First-principles data

Task: estimate the DFT-r2SCAN result for a Zr atom occupying a Ta lattice site (8-fold site) in Ta2NbW4 [Cm, no. 8] (substituted fraction x = 1/8).
Answer: density of states N(E) averaged over approximately E_F ± 0.4 eV 0.687 states/eV per atom

Task: estimate the vdW-DF-cx result for ordered TiPdNiIn0.5Al0.5 [P-4m2, no. 115].
Answer: density of states N(E) averaged over approximately E_F ± 0.4 eV 0.784 states/eV per atom